First-principles data

CoNi3Si8 (space group Pmmm) was studied in MACE-MPA-0 (machine-learned potential), where its cell volume per atom equals 13 Å³/atom.
Within SevenNet-0+D3(BJ) (machine-learned potential), LiBiO3 (space group R-3) is found to have a C44 of 14.01 GPa, a VRH Poisson's ratio of 0.347, a polycrystalline longitudinal elastic wave velocity vl of 3.836 km/s, an isotropic aggregate VS of 1.857 km/s and a θD^el of 267.8 K.